cubic WN in Pm-3m, #221, point defect F_i, energetically most favorable site, F dislodges N and takes its place, 4 W and 1 N around F, host N moved off regular sites / r2SCAN / shortest F-W interatomic distance: 2.20 Å / shortest F-N interatomic distance: 2.86 Å / d(F–V_N) with the vacancy at the nearest ideal N site: 0.03 Å